Q: What does r2SCAN+U give for Sn3Mn3Te2O16 (Cm)?
A: The electron effective mass along [010] is 1.9 m_e and the electron effective mass along a is 2.4 m_e.